With r²SCAN, we obtain for SrPtZn [Pnma] an E_form of -0.8 eV per atom.
Calculations on Cu3Cr3Te8 [#166] with r²SCAN yield an E_form of -0.3 eV per atom.
Calculations on AgIn2AsTe2 [#119] with PBE0 yield an E_form of -0.4 eV per atom.
Calculations on Nb2VC2 [C2/c] with r²SCAN yield an E_form of -0.6 eV per atom.